Crystal & System & Functional & Remark & Result \\
\hline
gaseous Al(Me-amd)Cl2 & 10 Pa in 100 Pa of N2, Me-amd: N,N'-dimethylacetamidinate & unimolecular rate theory on ωB97M(2)//PBE0-D3(BJ) & the same calculation in ωB97M-V missed its lab check on main-group rates & log10 of an upper bound on the total one-step unimolecular decomposition rate in s⁻¹ at 100 °C -22.9; log10 of an upper bound on the total one-step unimolecular decomposition rate in s⁻¹ at 200 °C -15.1; log10 of an upper bound on the total one-step unimolecular decomposition rate in s⁻¹ at 300 °C -10.1; log10 of an upper bound on the total one-step unimolecular decomposition rate in s⁻¹ at 400 °C -6.5; T(k$_{tot}$,upper = 0.01 s⁻¹) for one-step unimolecular decomposition 590 °C \\
gas-phase ion-pair formation e⁻ + AlH(NMe2)2 → AlH(NMe2)⁺ + NMe2⁻ + e⁻ & - & CCSD(T)//ωB97X-D3(BJ) & not checked against measurements & E$_{th}$ (thermochemical, 0 K) 10.11 eV \\